DFT results

With PBE0-D3(BJ)//ωB97X-D3(BJ), we obtain for gaseous AsH2I (name: iodoarsine) (remark: not checked against measurements; the ion may have a lower form) a first adiabatic ionization energy of 9.21 eV.
Calculations on Si diffusing by the vacancy mechanism in Al₃Ti (space group I4/mmm) (replacing aluminum, with an aluminum-site vacancy as its partner) with r2SCAN meta-GGA (remark: this method missed its lab check; an upper bound) yield an extrinsic diffusion activation energy (fixed vacancy concentration) of 1.01 eV.
Calculations on a surface O atom (bonded to Zn and Ga, and to Zr of the adsorbate; 0.6 Å below the adsorbate-free surface's top heavy atom) beside reacted Zr(NMe2)4 (turned into C8H25N4Zr (with H from the slab, on Ga and O)) on amorphous InGaZnO₄ with 6.9 OH groups/nm² (at a coverage of 0.86/nm²) with r2SCAN ΔSCF on r2SCAN+rVV10 geometries (remark: its lab check passed, but had no case like this; one small patch, and a learned potential made the glass; the surface is metastable, as it has a lower form; other products may be lower) yield an O 1s binding energy (referenced to the vacuum level of the adsorbate-free surface, calibrated to one measured line) of 534.49 eV, a ΔEB(O 1s) relative to the substrate line of -0.06 eV, an initial-state contribution to the substrate-referenced oxygen 1s binding-energy shift of -0.28 eV and a final-state (screening) contribution to the O 1s binding energy shift from the substrate line of 0.22 eV.
Calculations on the reaction [C5H7O2]* + Hf(NMe2)4 → NMe2* + [C5H7O2]Hf(NMe2)3* (Hf(NMe2)4 = tetrakis(dimethylamido)hafnium) at a full inhibitor layer of acetylacetone (enol) (bound by Hacac + OH* → C5H7O2* + H2O; 3.3 per nm²), less one molecule per cell, on amorphous HfO2 with 6.7 OH per nm² (1.19 nm² cell, gas at 10 Pa) with transition-state theory on ωB97M-V//r2SCAN+rVV10 (remark: not checked against measurements; from a constrained structure, not a true saddle; one patch of a glass that a learned potential made; other bonds change too; the constraint may raise the top; the product can fall back, so it assumes a further step that takes 1 s; with estimated vibrations) yield a log10 of net reaction events per site per second at 150 °C, disregarding competing reactions of -20.5, a log10 of net reaction events per site per second at 250 °C, disregarding competing reactions of -20.6 and a log10 of net reaction events per site per second at 350 °C, disregarding competing reactions of -20.6.
With r2SCAN+rVV10 on r2SCAN geometries, we obtain for one impact of a neutral 15 eV Ar atom on rearranged form of amorphous SiO2 with F (incident along the normal, aimed at a point 0.1 Å from the highest Si atom, on a line that passes 0.89 Å from F 0.8 Å above the top and 0.10 Å from Si 0.4 Å below the top, slab at 0 K, at the moment of the greatest force on the projectile) (remark: not checked against measurements; one trajectory, not a mean; a learned potential made the glass) a P.E. w.r.t. the resting slab and a non-interacting projectile of 4.49 eV.
Calculations on a free-standing 0.69 nm thick (110) film of AlPt (space group P2₁3) (12-layer slab, Al-terminated on both sides, surface layer 0.65 Å above the next Al/Pt layer before relaxation) with PBEsol on rescaled r2SCAN geometries (remark: this method missed its lab check on elements' work functions) yield a work function of 4.66 eV.
With scalar-relativistic r2SCAN, we obtain for an isolated system of one neutral krypton atom and one neutral silver atom (lowest-energy state found, zero impact parameter, as a function of c.m. collision energy) (remark: not checked against measurements) a r_min at 1000 eV of 0.664 Å and a r_min at 3000 eV of 0.4707 Å.
Calculations on the reaction Mo(NtBu)2(NMe2)2 → C12H29MoN4* + H* (by C-H scission; Mo(NtBu)2(NMe2)2 = bis(tert-butylimido)bis(dimethylamido)molybdenum) on bare (0001) face of ruthenium (1.57 nm² surface unit cell, gas-phase pressure of 10 Pa) with transition-state theory on r2SCAN+rVV10 (remark: this method missed its lab check on sticking probabilities; with estimated vibrations) yield a kB T² d ln k/dT for the reaction from the adsorbed state at 250 °C of 0.31 eV, a log₁₀ of the Arrhenius prefactor for the surface reaction starting from the adsorbed state, in s⁻¹, at 250 °C of 14.0, a log10 of the rate constant from the adsorbed state in s⁻¹ at 250 °C of 11.0, a log10 of the reverse rate constant in s⁻¹ at 250 °C of 3.3 and a log10 γ (γ = reaction probability per collision) at 250 °C of 0.0.
Calculations on the SiH* ⟶ H* + Si* dissociation on the Si-terminated (101̄2) facet of NbSi₂ with optB88-vdW//rev-vdW-DF2 (remark: not checked against measurements) yield a reaction energy with each species adsorbed separately of -0.05 eV.
Calculations on SiFI₃ adsorbed on the Ni/Si-terminated NiSi(111) surface with optB88-vdW//rev-vdW-DF2 (remark: the same calculation in rev-vdW-DF2 missed its lab check on binding energies) yield a G_ads (harmonic), 10 Pa, 200 °C of 0.52 eV, a G_ads (harmonic), 10 Pa, 300 °C of 0.79 eV and a G_ads (harmonic), 10 Pa, 400 °C of 1.05 eV.
With optB88-vdW//rev-vdW-DF2, we obtain for OH adsorbed on Si-terminated Mo5Si3(110) (remark: the same calculation in rev-vdW-DF2 missed its lab check) a ΔE_form (ref. H₂O(g) and H₂(g)) of -1.07 eV.
Calculations on RhSn₂ (space group Cmce) (crystal structure from r²SCAN, cell edges b, c, a in order of increasing length) with HSE06 hybrid DFT yield a G/A (ballistic) across (001) of 0.426 ×10¹⁵ S/m², a G/A (ballistic) across (100) of 0.164 ×10¹⁵ S/m², a G/A (ballistic) across (010) of 0.422 ×10¹⁵ S/m², a G/A (ballistic) across (110) of 0.386 ×10¹⁵ S/m², a G/A (ballistic) across (101) of 0.388 ×10¹⁵ S/m² and a G/A (ballistic) across (011) of 0.397 ×10¹⁵ S/m².
Calculations on N interstitial within a freestanding 2H-MoSe₂ monolayer with rev-vdW-DF2 (remark: the same atoms are lower as another defect; such values missed their lab check) yield a trap level Et − Ev (+/0) of 0.22 eV, a trap depth Ec − Et (+/0) of 1.28 eV, an absolute (+1/0) transition level (vacuum level = 0) of -5.32 eV, a trap level Et − Ev (0/-) of 1.59 eV, a trap depth Ec − Et (0/-) of -0.10 eV and an absolute (0/-1) transition level (vacuum level = 0) of -3.94 eV.
Calculations on the gas-phase dissociation SnCl2(OEt)⁺ → SnCl2⁺ + OEt with ωB97M-V//ωB97X-D3(BJ) (remark: not checked against measurements; a structure keeps a stray imaginary mode; the ion is at best metastable) yield a ΔE_diss(0 K) of 3.01 eV.
With r2SCAN+rVV10, we obtain for MoCl₅ on TiN(111) with θ(O) = 1 ML in the next N lattice positions and θ(H) = 1/3 ML on top of the O (molecular adsorbate, areal density 1.08 nm⁻²) (remark: an idealized termination; a bond of the surface opens) a shortest bond length between an Mo atom of the adsorbate and an Ti atom of the surface of 3.08 Å, a shortest bond length between an Cl atom of the adsorbate and an Ti atom of the surface of 2.39 Å, a shortest bond length between an Mo atom of the adsorbate and an H atom of the surface of 1.74 Å, a shortest H···Cl hydrogen-bond distance (surface O-H donor) of 2.19 Å and a largest adsorption-induced change in Mo-Cl bond length of 0.343 Å.
With optB88-vdW//rev-vdW-DF2, we obtain for loss of one F atom from adsorbed SiHF₂ to the surface, forming SiHF* and F*, on Si-terminated TiSi₂ (C54) (111) (remark: not checked against measurements) a reaction energy with each species adsorbed separately of 0.23 eV.
Calculations on the gas-phase reaction TaBr5 + NH3 → TaBr4(NH2) + HBr with CCSD(T)//PBE0-D3(BJ) (remark: not checked against measurements) yield an enthalpy change of the reaction at 298 K of 14.7 kJ mol⁻¹.
Calculations on an O atom (bonded to 1 In, 1 Ga and 2 Zn; 2.93 Å from the defect) at an O vacancy holding one H (charge +1; as H on metal; the missing O was bonded to 1 Ga and 2 Zn; nearest metals Ga at 1.9 Å, Zn at 2.0 Å, Zn at 2.8 Å, Zn at 3.0 Å and Zn at 3.3 Å) in amorphous In-Ga-Zn-O (In:Ga:Zn = 2:1:1) with HSE06 on r2SCAN geometries (remark: such values missed their lab check; a learned potential made the glass) yield a ¹⁷O quadrupolar coupling constant C_Q of 1.90 MHz.
Calculations on the solution-phase equilibrium CO₃²⁻ + [Ni(H₂O)₆]²⁺ ⇌ [Ni(CO₃)(H₂O)₄]⁰ + 2 H₂O (solvent: water) (ligand, in any protonation state: carbonate) with ωB97M-V/C-PCM//B3LYP-D4 with no outer waters (remark: the same calculation in ωB97M-V/SMD missed its lab check) yield a log10 of the stability constant at 25 °C of 26.6.
With ωB97M-V/SMD//B3LYP-D4, we obtain for Sc(OH)₂(H₂O)–OSc(OH)₂(H₂O) + H₃O⁺(aq) (Sc–O acid hydrolysis, Sc₂O₃ cluster model) (3 extra explicit H2O, [etchant] = 1 M, hydrolysis pathway) (remark: this method missed its lab check; the metal has fewer neighbors than in many solids, so may react far more easily than its film; the metal may hold too few waters; ωB97M-V's barriers on metals are below measured ones; forms with a further bridge, which can be much lower, were left out) a ΔG‡(25 °C, largest rise from reactants or any earlier minimum) of 64.6 kJ mol⁻¹ and a log10 k (Eyring, per bond, k in s⁻¹, 25 °C, 1 M etchant) of 1.5.
With scalar-relativistic CCSD(T), we obtain for an isolated system of one neutral zirconium atom and one neutral niobium atom (pair energy minus the sum of the isolated-atom energies, lowest state found) (remark: not checked against measurements; less sure, as one determinant describes the pair poorly) a two-body interaction energy at 2 Å separation of -3.255 eV.
Calculations on atomic Cl adsorbed on N-terminated ε-TaN(10-11) with detailed balance with unit sticking on rev-vdW-DF2 (remark: this method missed its lab check on binding energies) yield a log10 of the desorption rate constant in s⁻¹ at 200 °C of -36.1, a log10 of the desorption rate constant in s⁻¹ at 300 °C of -27.3 and a log10 of the desorption rate constant in s⁻¹ at 400 °C of -21.1.
Calculations on the gas-phase reaction BiH2(NEtMe) → BiH3 + MeN=CHMe with transition-state theory on ωB97M-V//PBE0-D3(BJ) (remark: not checked against measurements) yield a common logarithm of the unimolecular rate coefficient in the high-pressure limit (s⁻¹), 200 °C of -14.3, a common logarithm of the unimolecular rate coefficient in the high-pressure limit (s⁻¹), 300 °C of -9.4 and a common logarithm of the unimolecular rate coefficient in the high-pressure limit (s⁻¹), 400 °C of -6.0.
Calculations on an AbC BaC-stacked antiparallel heterobilayer of PtS₂ on HfS₂ (sites labeled bottom to top, uppercase for anions and lowercase for cations, strained to the same lattice parameter) with rev-vdW-DF2 (remark: not checked against measurements; sensitive to the choice of valence shells) yield a total energy relative to the AbC AcB stacking of 10.18 meV per unit cell and a van der Waals gap (distance between facing atomic planes) of 2.965 Å.
Calculations on MgZn2-type CaLi₂ (at the r2SCAN equilibrium geometry) with GGA-PBEsol yield a product of bulk resistivity and electron mean free path for current along a, with constant mean free path of 12.1 ×10⁻¹⁶ Ω m², a ρ₀λ product along c (constant mean free path approximation) of 20.7 ×10⁻¹⁶ Ω m² and a ratio λ/⟨σ⟩ of mean free path to direction-averaged conductivity (constant λ) of 14.1 ×10⁻¹⁶ Ω m².
With GGA-PBEsol, we obtain for a free-standing 0.52 nm thick (100) film of Co (space group Fm3̄m) (3 ML thick) a g(EF), electronic density of states per atom at the Fermi level of 1.58 states/(eV atom).
Calculations on gaseous MoF2(NH2) (name: amidodifluoromolybdenum) with ωB97M-V//ωB97X-D3(BJ) (remark: a ground state's spin is unsure) yield a Mo 4d character of the excess-electron orbital in the relaxed anion of 54 %, a Mo 5s character of the excess-electron orbital in the relaxed anion of 43 % and a √⟨r²⟩ of the excess-electron orbital at the anion's equilibrium structure of 2.1 Å.
With r2SCAN+rVV10, we obtain for the reaction O(surface) + H2S(g) → S(surface) + H2O(g) on clean monoclinic ZrO₂(1̄11) surface after O-to-S exchange at 3.0 sites per nm² (lateral cell area of 1.33 nm²) (remark: not checked against measurements) a mean reaction energy between zero coverage and this coverage of -0.17 eV and an average reaction energy from 1.5 per nm² to this coverage of 0.06 eV.
Calculations on Ca on Al's site at the intrinsic stacking fault on (111) in Al (space group Fm3̄m) with r2SCAN (VASP) yield a V_rel (far from the fault) of 17.5 Å^3.
With binary-encounter-Bethe (BEB) theory on Hartree-Fock orbitals with an ωB97M-V threshold, we obtain for gaseous SnI3 (name: tin triiodide) (remark: not checked against measurements) a total electron ionization cross section at 10 eV of 0.279 Å², a total electron ionization cross section at 12 eV of 2.05 Å², a total electron ionization cross section at 15 eV of 6.05 Å², a total electron ionization cross section at 20 eV of 11.2 Å², a total electron ionization cross section at 30 eV of 16.5 Å² and a total electron ionization cross section at 50 eV of 19.3 Å².
With scalar-relativistic r2SCAN, we obtain for an isolated system of one neutral cobalt atom and one neutral zinc atom (lowest state found, φ defined by V(r) = (Z_1Z_2e²/4πε_0r)φ(r)) (remark: not checked against measurements; r2SCAN's free Co atom has a configuration that isn't the lowest in CCSD(T)) a φ(r = 0.9 Å) of 0.0111, a φ(r = 1 Å) of 0.00753, a φ(r = 1.1 Å) of 0.00513, a φ(r = 1.2 Å) of 0.00352, a φ(r = 1.3 Å) of 0.00242 and a φ(r = 1.4 Å) of 0.00164.
Calculations on Ta (space group Im3̄m) (under uniaxial tension along [221], all other stress components relaxed) with r2SCAN meta-GGA yield a transverse strain along [11̄0] at 15% tensile strain of -3.2 %, a transverse strain along [11̄0] at 17.5% tensile strain of -3.5 % and a transverse strain along [11̄0] at 20% tensile strain of -3.6 %.